First-principles data

Task: estimate the AM05 result for L10 PtMn (+1% equibiaxial strain in (100)).
Answer: largest spin moment on one atom 3.451 μB
Experimentally, unstrained PtMn (tetragonal, P4/mmm) has an ordered moment of 4.3 μB (for Mn, 290 K).

Task: estimate the DFT-HSE06 result for cubic InCr4NiSe8 in F-43m, no. 216 (under uniaxial strain of +2.25% in the [001] direction) (remark: doubtful).
Answer: largest spin moment on one atom 3.241 μB